Computed values

[GGA-PBE] 15R-silicon carbide, B(C) defect (site 1 of 5), site fraction 1/20: theoretical widest band gap in the vicinity of the Fermi level = 1.414 eV, theoretical energy gap between occupied and unoccupied states = 0.000 eV; vs experiment: undoped SiC (15R, R3m): band gap 3.0 eV (indirect)
[GGA-PBE] TaNbN2 (space group Imm2), Zr substituting for Ta, 1 in 9: theoretical widest band gap in the vicinity of the Fermi level = 0.433 eV, theoretical energy gap between occupied and unoccupied states = 0.000 eV
[GGA-PBEsol] TiHfPb2O6 (space group Pmm2), Pb(i)^{0} defect, simulation box of 30 atoms: theoretical widest band gap in the vicinity of the Fermi level = 1.093 eV, theoretical energy gap between occupied and unoccupied states = 0.056 eV
[DFT-LDA] Zr2PdNiSn2 (space group R3m), neutral Pd-on-Zr antisite (10-fold site), 24-atom cell: theoretical widest band gap in the vicinity of the Fermi level = 0.412 eV, theoretical energy gap between occupied and unoccupied states = 0.000 eV